DFT results

adsorbate-free Co(0001), Cl atom (bonded to 3 Co of the surface) of the adsorbed product of the step MoO2Cl2 → MoO2Cl* + Cl*, coverage 1.19 per nm² by r2SCAN ΔSCF on r2SCAN+rVV10 geometries (remark: not checked against measurements; the product may have lower forms) → Cl 2p3/2 binding energy shift relative to Cl bonded to Mo in gas-phase MoO$_{2}$Cl$_{2}$ (work function of the adsorbate-free surface added) -2.92 eV, Cl 2p3/2 BE shift, initial-state part (adsorbate-free surface WF added, reference: Cl bonded to Mo in gas-phase MoO$_{2}$Cl$_{2}$) -0.07 eV, electronic relaxation part of the work-function-corrected chlorine 2p3/2 XPS shift vs. Cl attached to Mo in MoO$_{2}$Cl$_{2}$ vapour (Φ of the adsorbate-free surface added) -2.85 eV